Computed values

Q: What does GGA-PBE give for ferroelectric orthorhombic hafnium oxide (-0.75% (001) biaxial strain)?
A: The mean electron effective mass is 2.04 m_e.

Task: estimate the rev-vdW-DF2 result for rhombohedral SnGeS2 (#160).
Answer: mean electron effective mass 0.21 m_e